Computed values

Fe5SbAs3 in Imm2; GGA-PBEsol; mean atomic volume 13.8 Å³/atom
Cd<sub>2</sub>Hg<sub>4</sub>Se<sub>3</sub>S<sub>3</sub> in P1; r²SCAN; mean atomic volume 27.6 Å³/atom
TiIrO3 in R-3m; r²SCAN (remark: doubtful: it relaxed to a cell whose proportions differ from the given one's by over 8%); mean atomic volume 11.6 Å³/atom
FeSi-type chromium monogermanide; HSE (remark: doubtful: the cell isn't fully relaxed); mean atomic volume 13.9 Å³/atom
Mg<sub>2</sub>ScAu<sub>2</sub>Ga<sub>2</sub> in R-3m; r²SCAN; mean atomic volume 18.5 Å³/atom
CrGe<sub>2</sub>F<sub>6</sub> in P-1; rev-vdW-DF2; mean atomic volume 16.1 Å³/atom
HfWMn<sub>4</sub> in P-3m1; HSE; mean atomic volume 12.7 Å³/atom
RbSeO<sub>2</sub>F in P2<sub>1</sub>/m; r²SCAN; mean atomic volume 20.1 Å³/atom